Simulation summary

Within HSE, CaDy2S4 (space group I-42d, tetragonal) is found to have a formation energy of -2.29 eV per atom.

Within r²SCAN, TbTaO4 (space group C2/c) is found to have a formation energy of -3.57 eV per atom.